Simulation summary

| Crystal | Symmetry | Case | Method | Remark | Result |
|---|---|---|---|---|---|
| Ba8Zn3HgAs2P6 | P1 | - | r2SCAN meta-GGA | doubtful: it includes the strain energy of another functional's geometry | energy of formation -1.06 eV/atom |
| KTl | Cmce | neutral vacant K site (VK) (next to 6 K and 4 Tl), supercell of 24 atoms | DFT (PBEsol) | doubtful: the moment doesn't fit the electron count, so bands are partly filled on this k-mesh | net spin moment of the cell 0.826 μB; largest spin moment on one atom 0.041 μB |
| V3Pd6Cu2Ag | Cmmm | - | r2SCAN meta-GGA | - | density of states within about 0.4 eV of the Fermi level 0.829 states/eV per atom; energy of mixing from VPd2Ag and VPd2Cu in the P4/mmm structure 16.45 meV/atom |
| Au$_2$Cu | I4/mmm | (001) slab, t$_{film}$ = 16.5 Å | r2SCAN+SOC | - | density of states within about 0.2 eV of the Fermi level 0.273 states/eV per atom |
| HfRuSi | Pnma | (010) surface, 8.1 Å film | r2SCAN+SOC | - | work function 4.51 eV |
| Na4Li4HfSnO8 | P-1 | - | mBEEF | - | median energy of the optical transitions 9.325 eV |
| delta-Pd$_2$Al$_3$ | - | Ag substitutional on Pd (AgPd), on 1 of 18 sublattice sites | rVV10 | - | density of states within about 0.4 eV of the Fermi level 0.237 states/eV per atom |
| ZrTa$_2$Fe$_3$ | P4/mmm | (110) slab, t$_{film}$ = 8.6 Å | EAM (force field) | - | surface energy 2.41 J/m2 |
| Ba$_2$NiSbO$_6$ | Fm$\bar{3}$m | Si substitutional on Sb (SiSb), on 1 of 4 sublattice sites | v2-sregTM | - | density of states within about 0.4 eV of the Fermi level 0.365 states/eV per atom |
| (100)-oriented Ba₄AsBr₅ surface | Immm | 9.7 Å film | DFT (PBEsol) | - | ionization energy 3.19 eV |
| Li$_3$Tl$_2$Br$_5$ | C2/m | - | GAM | - | hole mass (harmonic mean over directions) 0.704 m_e |
| InAl$_2$P$_3$ | R3 | neutral vacant P site (VP) (site 1 of 4), supercell of 48 atoms | vdW-DF2 | - | net spin moment of the cell 0.996 μB; largest spin moment on one atom 0.055 μB |